First-principles data

* a free-standing (110) film of 10 cation layers cut from rock salt (Fm-3m) ZnO, bare: one-shot HSE06 on r²SCAN+rVV10 orbitals and geometries (remark: not checked against measurements) surface energy (mean of both faces) 1.63 J/m², energy relative to the bulk wurtzite (P63mc) phase 518.3 meV per cation, energy of the crystal that it was cut from relative to the bulk wurtzite (P63mc) phase 256.7 meV per cation
* vacuum-separated ZrO₂ (001) slab containing 8 cation planes and constructed from the non-centrosymmetric orthorhombic structure (space group Pca2_1), polar axis c, with 1 × (OH⁻ added on the positive face and H⁺ added on the negative face) per 27 Å² cell: PBEsol on r²SCAN+rVV10 geometries (remark: not checked against measurements) surface energy (mean of both faces, relative to the crystal and free H2O at 0 K) 1.15 J/m², energy relative to the bulk monoclinic (P21/c) phase and free H2O at 0 K 292.5 meV per cation, energy of the crystal that it was cut from relative to the bulk monoclinic (P21/c) phase 52.3 meV per cation
* free-standing Hf₀.₅Zr₀.₅O₂ slab (parent phase: tetragonal P42/nmc, orientation: (112), cation layers: 16), indexed on a 3.6 × 3.6 × 5.2 Å cell, Hf and Zr in alternate planes, bare: r²SCAN on r²SCAN+rVV10 geometries (remark: not checked against measurements; it may have no barrier to the lower form; only metastable) surface energy (mean of both faces) 1.66 J/m², energy relative to the bulk monoclinic (P21/c) phase 352.0 meV per cation, magnitude of the difference between its faces' vacuum levels 0.01 eV
* Ni₂Si in Pnma, (001) surface plane, outer planes as cut: Ni/Ni/Si/Ni at depths of 0.0/0.7/1.3/1.7 Å, axes: 5.0 × 3.7 × 7.0 Å: r²SCAN+rVV10//rev-vdW-DF2 (remark: not checked against measurements) surface energy (at mid-range chemical potentials) 2.93 J/m²
* Mo in Im3̄m, (3 2 1̄) face, unreconstructed, vicinal to (110): r²SCAN+rVV10 on rescaled PBEsol geometries (remark: not checked against measurements) surface energy 3.59 J/m²
* freestanding 6-cation-layer (001) slab cleaved from bulk C2/m β-Ga₂O₃, indexed on a 12.2 × 3.0 × 5.8 Å cell, 2×1 cell, with 1 × (O replaced by 2 F) on each face per 37 Å² cell: r²SCAN on r²SCAN+rVV10 geometries (remark: not checked against measurements) surface energy (mean of both faces, relative to the crystal and free HF and H2O at 0 K) 0.71 J/m², energy relative to the bulk β (C2/m) phase and free HF and H2O at 0 K 137.6 meV per cation, energy change from the bare film (per O replaced by 2 F, taking up HF and giving off H2O, negative if favorable) -2.100 eV, magnitude of the difference between its faces' vacuum levels 0.00 eV
* free-standing (0001) film of 6 cation layers cut from layered hexagonal (P63/mmc) AlN, indexed on a 3.3 × 3.3 × 4.1 Å cell, bare: PBEsol on r²SCAN+rVV10 geometries (remark: not checked against measurements) surface energy (mean of both faces) 0.96 J/m², energy relative to the bulk wurtzite (P63mc) phase 369.8 meV per cation, energy of the crystal that it was cut from relative to the bulk wurtzite (P63mc) phase 183.6 meV per cation, magnitude of the difference between its faces' vacuum levels 0.00 eV
* vacuum-separated HfO₂ (001) slab containing 6 cation planes and constructed from the non-centrosymmetric orthorhombic structure (space group Pca2_1), polar axis c, with 3 H2O taken up on each face and 1 × (H⁺ taken off on the positive face and H⁺ added on the negative face) per 26 Å² cell: r²SCAN+rVV10 (remark: not checked against measurements) surface energy (mean of both faces, relative to the crystal and free H2O at 0 K) -0.58 J/m², energy relative to the bulk monoclinic (P21/c) phase and free H2O at 0 K -112.2 meV per cation, energy of the crystal that it was cut from relative to the bulk monoclinic (P21/c) phase 44.8 meV per cation